Calculated properties

Ho$_{2}$Fe$_{3}$Al (space group R$\bar{3}$m) was studied in r²SCAN, where its density equals 8.53 g/cm³, its energy above competing phases equals 27 meV/atom and its states at Fermi level equals 0.70 per eV per atom. LaIr$_{3}$ (space group R$\bar{3}$m) was studied in r2SCAN+rVV10, where its density equals 16.20 g/cm³, its energy above competing phases equals 19 meV/atom, its cohesive energy equals 7.31 eV/atom and its states at Fermi level equals 0.81 per eV per atom. Within r²SCAN, Bi$_{2}$TiO$_{5}$ (space group Cmc2$_{1}$) is found to have a density of 7.31 g/cm³, an energy above competing phases of 14 meV/atom and a cohesive energy of 5.00 eV/atom. Li8TiS6 (space group P63cm) was studied in r²SCAN, where its density equals 1.80 g/cm³, its energy above competing phases equals 19 meV/atom and its cohesive energy equals 3.84 eV/atom. SrAu$_{3}$Ga$_{4}$ (space group P4/mmm) was studied in r²SCAN, where its density equals 9.62 g/cm³, its energy above competing phases equals 2 meV/atom, its cohesive energy equals 3.41 eV/atom and its states at Fermi level equals 0.34 per eV per atom. RhPd2Be3 (space group P-3m1) was studied in r²SCAN, where its density equals 8.73 g/cm³, its energy above competing phases equals 0 meV/atom, its cohesive energy equals 4.83 eV/atom and its states at Fermi level equals 0.11 per eV per atom. Within r²SCAN, Y$_{8}$As$_{3}$S$_{4}$ (space group C2/m) is found to have a density of 4.95 g/cm³, an energy above competing phases of 20 meV/atom, a cohesive energy of 5.50 eV/atom and a states at Fermi level of 0.36 per eV per atom. Experiment gives CuS (P63/mmc) a cohesive energy of 670.2 kJ/mol (standard enthalpy of atomisation at 298 K). Experiment gives CuS (covellite, P63/mmc) a density of 4.64 g/cm³ (294.35 K, natural mineral). orthorhombic CuS (space group Cmcm) was studied in r²SCAN, where its density equals 4.74 g/cm³, its energy above competing phases equals 8 meV/atom, its cohesive energy equals 3.70 eV/atom and its states at Fermi level equals 0.28 per eV per atom. Within r²SCAN, Y$_{4}$Pt$_{3}$Ga (space group Pmm2) is found to have a density of 9.33 g/cm³, an energy above competing phases of 17 meV/atom and a states at Fermi level of 0.66 per eV per atom. YHfSn (space group P4/nmm) was studied in r²SCAN, where its density equals 8.28 g/cm³, its energy above competing phases equals 17 meV/atom, its cohesive energy equals 5.21 eV/atom and its states at Fermi level equals 0.57 per eV per atom. Within r2SCAN+rVV10, Y3GaS6 (space group Cmc21) is found to have a density of 3.88 g/cm³, an energy above competing phases of -10 meV/atom and a cohesive energy of 5.48 eV/atom. Within r²SCAN, Sc4Ga4O11 (space group P1) is found to have a density of 5.25 g/cm³, an energy above competing phases of 174 meV/atom and a cohesive energy of 5.87 eV/atom. Within optB86b-vdW, TlSe-type InGaTe2 (space group I4/mcm) is found to have a density of 6.14 g/cm³, an energy above competing phases of 14 meV/atom and a states at Fermi level of 0.09 per eV per atom. Within r2SCAN+U, magnesium iodate (space group P2$_{1}$) is found to have a density of 4.62 g/cm³ and an energy above competing phases of -116 meV/atom. When ThSiTe (tetragonal) is measured, the density is 8.07 g/cm³ (powder, calculated from X-ray cell). ThSiTe (space group I4/mmm) was studied in r2SCAN+rVV10, where its density equals 8.08 g/cm³, its energy above competing phases equals 30 meV/atom, its cohesive energy equals 5.58 eV/atom and its states at Fermi level equals 0.20 per eV per atom. Within r²SCAN, thorium dodecaboride (space group Fm$\bar{3}$m) is found to have a density of 5.48 g/cm³, an energy above competing phases of 27 meV/atom, a cohesive energy of 6.43 eV/atom and a states at Fermi level of 0.12 per eV per atom. BaTe$_{4}$O$_{9}$ (space group C2/c) was studied in r²SCAN, where its density equals 5.48 g/cm³, its energy above competing phases equals -1 meV/atom and its cohesive energy equals 4.07 eV/atom. Within r2SCAN+U, Ba$_{2}$CuSi$_{2}$O$_{7}$ (space group P$\bar{4}$2$_{1}$m) is found to have a density of 4.59 g/cm³ and an energy above competing phases of 15 meV/atom. Within r²SCAN, CaRh$_{2}$O$_{4}$ (space group Pnma) is found to have a density of 6.79 g/cm³, an energy above competing phases of -45 meV/atom and a cohesive energy of 5.12 eV/atom. Experiment gives GdAgTe2 (tetragonal, GdAgTe2 type) a density of 7.02 g/cm³ (X-ray). GdAgTe$_{2}$ (space group P$\bar{4}$2$_{1}$m) was studied in r2SCAN+rVV10, where its density equals 7.25 g/cm³, its energy above competing phases equals 1 meV/atom and its cohesive energy equals 4.18 eV/atom. double perovskite LiSm$_{2}$OsO$_{6}$ was studied in r²SCAN, where its density equals 8.33 g/cm³ and its energy above competing phases equals -25 meV/atom. Within r2SCAN+rVV10, Cd4BeTe5 (space group I-4) is found to have a density of 5.74 g/cm³, an energy above competing phases of 11 meV/atom and a cohesive energy of 2.65 eV/atom. Within r²SCAN, RbCa2Nb3O10 (space group P4/mmm) is found to have a density of 4.37 g/cm³, an energy above competing phases of 46 meV/atom and a cohesive energy of 6.30 eV/atom. Cs$_{2}$AgTaTe$_{4}$ (space group Fddd) was studied in r2SCAN+rVV10, where its density equals 5.50 g/cm³, its energy above competing phases equals -16 meV/atom and its cohesive energy equals 3.68 eV/atom. Experimentally, Ba3(AsO4)2 (R-3m) has a density of 5.612 g/cm³ (trigonal). barium arsenate (space group R$\bar{3}$m) was studied in r2SCAN+rVV10, where its density equals 5.67 g/cm³, its energy above competing phases equals -184 meV/atom and its cohesive energy equals 5.33 eV/atom. Within r²SCAN, NpIrSn (space group Amm2) is found to have a density of 14.04 g/cm³, an energy above competing phases of -110 meV/atom, a cohesive energy of 5.67 eV/atom and a states at Fermi level of 0.69 per eV per atom. Within r²SCAN, tungsten tetraboride (space group P6$_{3}$/mmc) is found to have a density of 9.13 g/cm³, an energy above competing phases of 9 meV/atom, a cohesive energy of 6.77 eV/atom and a states at Fermi level of 0.09 per eV per atom. Sc$_{5}$HfC$_{4}$ (space group C2/m) was studied in r²SCAN, where its density equals 4.82 g/cm³, its energy above competing phases equals 21 meV/atom, its cohesive energy equals 6.38 eV/atom and its states at Fermi level equals 0.19 per eV per atom. Cd5OS4 (space group Cmc21) was studied in r2SCAN+rVV10, where its density equals 5.15 g/cm³, its energy above competing phases equals 38 meV/atom and its cohesive energy equals 3.02 eV/atom. Within r2SCAN+rVV10, Zr$_{3}$Ag$_{4}$Zn$_{2}$ (space group Cccm) is found to have a density of 8.74 g/cm³, an energy above competing phases of 22 meV/atom, a cohesive energy of 3.94 eV/atom and a states at Fermi level of 0.33 per eV per atom. Within optB86b-vdW, ZrBiH (space group P-6m2) is found to have a density of 9.71 g/cm³ and a states at Fermi level of 0.023 per eV per atom. Within r²SCAN, La$_{3}$Cu$_{2}$Ge$_{4}$ (space group C2/m) is found to have a density of 6.85 g/cm³, an energy above competing phases of -20 meV/atom, a cohesive energy of 4.72 eV/atom and a states at Fermi level of 0.47 per eV per atom.